First-principles data

Formula & Symmetry & System & Theory & Remark & Result \\
\hline
amorphous indium gallium zinc oxide with an atomic ratio of In:Ga:Zn = 1:4:1 & - & O atom (bonded to 2 Ga and 1 Zn; 3.36 Å from the defect) at an O vacancy holding one H (charge -1; as H on metal; the missing O was bonded to 3 Ga; nearest metals Ga at 1.8 Å, Ga at 2.0 Å, Ga at 2.3 Å, In at 2.8 Å and Ga at 2.9 Å) & r2SCAN & not checked against measurements; a learned potential made the glass; metals trap two of the electrons, and in HSE06 such forms are almost never as stable as charge +1; includes a lasting rearrangement of the glass; without the cell's charged background, about 0.2 eV higher per unit of positive charge; with the core hole its sign may differ & initial-state O 1s binding-energy shift (relative to its element's mean in the defect-free film) -0.57 eV; initial-state O 1s binding-energy shift (relative to the same atom without the defect) -0.53 eV \\
gaseous Mg(SiH3)Cl & - & name: chloro(silyl)magnesium & CCSD(T)//ωB97X-D3(BJ) & not checked against measurements & vertical ionization energy 9.68 eV; adiabatic ionization energy 8.96 eV; vertical electron affinity 0.17 eV; adiabatic electron affinity 0.84 eV; anion vertical detachment energy 1.50 eV \\
methyl-terminated OSG (SiCOH) with Me/Si ≈ 0.67 (Si27C18O45H54 cell) & - & reaction Si-CH3 + NH3 → Si-NH2 + CH4 of one molecule with one Si-CH3 bond, before reaction, with the molecule sitting by one 1.84 Å bond taken as typical, where the attacked silicon bonds to 3 O and 1 C and the departing carbon to 3 H and 1 Si, making angles of 109°, 110° and 113° with the bond & r2SCAN+rVV10 & the glass is a bond-switching model & Bader charge of the attacked Si 3.15 e; Bader charge of the leaving C -0.83 e; Bader charge of the molecule's N -1.18 e; Bader charge of the transferred H 0.39 e \\
m-HfO2(-111) surface without adsorbates & - & gain peak (mostly the umbrella of CH3 bonded to Si) in the infrared difference spectrum (after less before, reacting groups only, field normal to the surface, 20 cm-1 line width) of the step SiMe3(NMe2) → SiMe3* + NMe2*, 1.3 nm² surface cell & r2SCAN+rVV10 & not checked against measurements; the product may have lower forms & infrared intensity gained (per cell, as that of one line of the same height) 13 km/mol \\
Si-terminated (0001) surface of 4H-SiC with one hydrogen atom adsorbed on each terminal Si & - & O atom (in OH; bonded to H, and to Si of the surface; donating an H bond to O) of reacted O2 (split into 2 × OH (with H from the slab, on Si)), areal coverage of 1.02 per square nanometer & HSE06 ΔSCF on r2SCAN+rVV10 geometries & not checked against measurements; other products may be lower & core-level O 1s binding-energy shift (relative to O bonded to 2 H in gaseous H2O) -2.99 eV \\
the gas-phase reaction GaCl2(SH) → GaCl2 + SH & - & - & a collision-limit estimate on ωB97M-V//PBE0-D3(BJ) & not checked against measurements & log10 of an upper bound on the high-pressure rate constant in s⁻¹ (200 °C) -19.1; log10 of an upper bound on the high-pressure rate constant in s⁻¹ (300 °C) -12.7; log10 of an upper bound on the high-pressure rate constant in s⁻¹ (400 °C) -8.3 \\
GeH2 on α-cristobalite SiO2(101) with 4.9 single silanols per nm² & - & coverage 0.61 per nm², reacted: GeOH3 (with OH from the surface, on Si) & rev-vdW-DF2//r2SCAN+rVV10 & the same calculation in r2SCAN+rVV10 missed its lab check; other products may be lower & reactive adsorption energy from the gas (negative if exothermic) -0.81 eV \\
a-Si3N4 with 4.3 NH2/nm² and 4.3 NH/nm² & - & reaction C2H5S2* → C2H4S + S* + H* at a full inhibitor layer of 1,2-ethanedithiol (bound by ethanedithiol + NH2* → C2H5S2* + NH3; 3.4 per nm²), surface cell area 1.16 nm² & transition-state theory on rev-vdW-DF2//r2SCAN+rVV10 & r2SCAN+rVV10 missed its lab check on layers' densities and losses; its edge-sharing tetrahedra may be unusually reactive; one patch of a glass that a learned potential made; other bonds change too; the reference surface relaxed to a lower form; the slab has a lower form & Arrhenius activation energy of the forward reaction (250 °C) 1.98 eV; log10 of the rate constant of the forward reaction in s⁻¹ (250 °C) -6.7; log10 of the reverse rate constant in s⁻¹ (250 °C) -0.4; Arrhenius activation energy of desorption of the gaseous product (250 °C) 0.44 eV; log10 of the rate constant of desorption of the gaseous product in s⁻¹ (250 °C) 11.4 \\
Al-site vacancy at the Al2La(331) surface (C15, La-terminated) & - & bulk-truncated surface, most stable termination & r2SCAN & not checked against measurements; uses lower magnetic states in which it wasn't relaxed; this ideal face wouldn't be stable in equilibrium & effective formation energy (against the bulk, stoichiometric crystal at 300 °C) 0.56 eV \\
Al-substituted rutile TiO2 (8-f.u. supercell, 2 Al_Ti, 1 oxygen vacancy) & - & film orientation: (110), biaxial strain: -1%, space group: Cm, configuration: lowest in energy found, axes: ideal rutile with a ≤ b, conditions: single domain, 0 K, fixed strain & r2SCAN+rVV10 with PBEsol's Born charges and ε∞ & this method missed its lab check; undoped rutile TiO2 comes out much too soft & permittivity between fields of ±1 MV/cm (normal to the film) 27.4; polarization induced by 1 MV/cm (normal to the film, in the stiffer sense) 2.23 μC/cm²; energy density stored at 1 MV/cm (normal to the film, in the stiffer sense) 1.10 J/cm³ \\
CHC adsorbate on Rh(111) & - & - & RPBE//rev-vdW-DF2 & the same calculation in rev-vdW-DF2 missed its lab check & formation energy (against CH4(g) and H2(g)) 3.20 eV \\
cyclo[CH2CH2CHCHCH2CHCHCH] ring adsorbed on Si-terminated PtSi(011) (b < a < c setting) & - & - & rev-vdW-DF2 & this method missed its lab check; the surface itself rearranges & formation energy (against CH4(g) and H2(g)) 6.45 eV \\
Si0.5Ge0.5(100) with coadsorbed OH (on every dimer Si) and H (on every dimer Ge) in an alternating-side pattern along the row & - & etch step (*Ge)(*GeH)(*Si)Si(OH) + HBr(g) → (*Ge)(*GeH)(*Si)SiBr + H2O(g) (HBr replacing OH), Si site with initial bond lengths Si–O 1.66 Å, Si–Si 2.36 Å, Si–Ge 2.40 and 2.47 Å, cleavage of the 1.66 Å bond, 1.22 nm² surface cell & r2SCAN+rVV10 & its k-points omit Γ, so the gap may be too wide; one random arrangement of the alloy & lowest unoccupied level of the slab (after the step, with any gaseous product gone, relative to vacuum) -3.43 eV \\
dissociation of adsorbed BF3 into adsorbed BF2 and F on Ir(111) & - & - & optB88-vdW//rev-vdW-DF2 & not checked against measurements & reaction energy (each species adsorbed separately) 0.83 eV \\
a Ge dangling bond (backed by three Ge) near the interface of GeO2 on Ge(001) & - & 1.5 Å into the Ge from interface 2, total charge 0, reaction: Ge• + HF → Ge-F + H & r2SCAN+rVV10 & one path at one site in one model; the released atom ends up bonded, not free; the reactants have a lower arrangement; not checked against measurements & energy of the initial state relative to the neutral dangling bond alone and HF in the gas -0.26 eV \\
an isolated pair of neutral Cl and Os atoms & - & lowest electronic state found, head-on collision, by centre-of-mass energy & scalar-relativistic Hartree-Fock & not checked against measurements; lacks spin-orbit coupling, which matters here & distance of closest approach (at 1 eV) 1.822 Å; distance of closest approach (at 3 eV) 1.732 Å; distance of closest approach (at 10 eV) 1.553 Å; distance of closest approach (at 30 eV) 1.335 Å; distance of closest approach (at 100 eV) 1.066 Å \\
Mo(110) (bare) vs. AlN(0001) (top Al atoms: 75% NH2, 25% NH3) & - & initial uptake of MoO2Cl2 after the inhibitor aniline (100 Pa; a full layer wherever it stays), partial pressure of the precursor: 10 Pa & transition-state theory on r2SCAN+rVV10 (no better than guessing on published processes) & this method missed its lab check on sticking probabilities; first steps on ideal surfaces, not a film's selectivity; the limits are for a further step that takes 1 s or no time; this approach missed its lab check on selectivity; uptake on AlN is rough; uptake on Mo(110) may be too high & lower limit of log10 of the uptake rate on Mo(110) over that on AlN (250 °C) -5.4; lower limit of log10 of the uptake rate on Mo(110) over that on AlN (400 °C) -6.3; lower limit of log10 of the uptake rate on Mo(110) over that on AlN (550 °C) -5.0; upper limit of log10 of the uptake rate on Mo(110) over that on AlN (250 °C) 5.4; upper limit of log10 of the uptake rate on Mo(110) over that on AlN (400 °C) 5.5; upper limit of log10 of the uptake rate on Mo(110) over that on AlN (550 °C) 5.3 \\
dissociative electron attachment to gas-phase RhO yielding O⁻ and Rh & - & - & r2SCAN-D4//ωB97X-D3(BJ) & not checked against measurements; a ground state's spin is unsure; an atom's spin-orbit lowering may be too small & thermochemical threshold energy at 0 K 2.92 eV \\
Mg-V codoped zincblende AlN with 4.17% and 2.08% of the cations replaced, respectively & - & 0 GPa, Al45Mg2VN48 quasirandom supercell, single configuration & PBEsol & not checked against measurements & energy relative to the wurtzite phase 55.2 meV per formula unit \\
tetragonal zirconium silicate & I41/amd & Ti at the Zr position & r2SCAN & - & Bader charge of the Ti atom (defect charge 0) 2.42 e; Bader charge of the Ti atom (defect charge -1) 2.12 e; Bader charge of the Ti atom (defect charge -2) 1.77 e \\
monoclinic (P21/c) ZrO2 with Sr on 6.25% of the cation sites and compensating vacancies on 3.12% of the O sites & - & stress-free, one quasi-random Zr30Sr2O62 cell & r2SCAN & not checked against measurements & shortest edge of the pseudocubic cell 5.183 Å; middle edge of the pseudocubic cell 5.228 Å; longest edge of the pseudocubic cell 5.367 Å \\
Si(100)-(2×1):H with H–Si–Si–H dimers & - & surface Si atom (bonded to 3 Si, and to Si of the adsorbate; level with the adsorbate-free surface's top heavy atom) beside the adsorbed product of the step Si-H* + Si2Cl6 → Si-Si(SiCl3)Cl2* + HCl (SiCl3 = trichlorosilyl), areal coverage of 0.85 per square nanometer & HSE06 ΔSCF on r2SCAN+rVV10 geometries & its lab check passed, but had no case like this; the product may have lower forms & core-level Si 2p3/2 binding energy (from the vacuum level of the adsorbate-free surface, calibrated to one measured line) 104.16 eV; core-level Si 2p3/2 binding-energy shift (relative to the substrate's own line) 0.25 eV \\
the reaction Ni(dmap)* → Ni* + dmap* on Ni/Si-terminated NiSi(111) & - & dmap: 1-dimethylamino-2-propoxide & r2SCAN+rVV10//rev-vdW-DF2 & this method puts whole depositions too far uphill & reaction energy (each species adsorbed separately) 0.39 eV \\
dissociation of adsorbed SiOH into adsorbed OH and Si on Ru(0001) & - & - & optB88-vdW//rev-vdW-DF2 & the same calculation in rev-vdW-DF2 missed its lab check & activation barrier from the adsorbed reactant 1.35 eV \\